Computed values

AuInTe2 [Pccm, orthorhombic] / GW (G0W0@r2SCAN) / calculated energy band gap 1.37 eV
ZrTaNi4Si4 [Cmmm] / HISS / mean atomic volume 12.9 A^3/atom
Y2Co3AlGe4 [P-4m2, tetragonal], Ga_Al, sublattice concentration 1/4 / PBEsol (remark: doubtful) / net μ_spin per cell 0.477 μ_B
2H-WS2 [P63/mmc], neutral W vacancy, 24-atom cell, W-rich / r2SCAN+D3(BJ) / defect formation enthalpy ΔH_f 6.62 eV
Ir8Cu [I4/mmm], (110) surface, 5.7 Å film / HSE06 / calculated energy band gap 0.00 eV
Au2Ag3 [Immm], (010) surface, 6.1 Å film / MS-B86bl / average DOS within approximately ±0.2 eV of the Fermi level 0.300 states/eV per atom
Cs2AuH5 [I4mm], (100) surface, 9.3 Å film / WC (remark: doubtful: it includes the strain energy of another functional's geometry) / surface energy γ 0.14 J/m^2
stannite-type Cu2CdSiTe4, Ti_Cu, sublattice concentration 1/8 / HSE06 (remark: doubtful: the moment doesn't fit the electron count, so bands are partly filled on this k-mesh) / calculated maximum gap around the Fermi energy 1.159 eV / calculated HOMO-LUMO energy gap ΔE_HL 0.000 eV / net μ_spin per cell 1.999 μ_B / maximum local spin moment 1.525 μ_B
Ba2SnTe3 [P-3m1], (11-20) surface, 4.8 Å film / HSE06 / ionization potential (IP) 4.44 eV
(110) Ti5Pd3 surface [P4/mmm, tetragonal], thickness t = 8.2 Å / N12 / average DOS within approximately ±0.2 eV of the Fermi level 1.394 states/eV per atom
Y5Ir2 [P-1, triclinic], Ru_Ir, sublattice concentration 1/8 / HSE06 / average DOS within approximately ±0.4 eV of the Fermi level 0.740 states/eV per atom
(001) Mg2Y6C surface [C2/m, monoclinic], thickness t = 22.7 Å / r2SCAN / average DOS within approximately ±0.2 eV of the Fermi level 1.022 states/eV per atom